Task: estimate the a mean-field microkinetic model on RPBE//rev-vdW-DF2 (worse than guessing on published processes) result for thermal ALD of NbSi2 on Si-terminated NbSi2(10-12) from NbF5, then SiCl4, then H2 (doses: 10 Pa for 2 s then 100 Pa for 10 s then 100 Pa for 10 s, with 5 s purges) (remark: this model missed its lab check; saturation is unsure, as dense layers rebuild the surface; no growth of NbSi2; that may be false, as this functional puts deposition too far uphill).
Answer: net growth per cycle (GPC) of Nb at 100 °C 0.00 atoms/nm², net growth per cycle (GPC) of Si at 100 °C 0.00 atoms/nm², net growth per cycle (GPC) of Nb at 200 °C 0.00 atoms/nm², net growth per cycle (GPC) of Si at 200 °C 0.00 atoms/nm², net growth per cycle (GPC) of Nb at 300 °C 0.00 atoms/nm² and net growth per cycle (GPC) of Si at 300 °C 0.00 atoms/nm²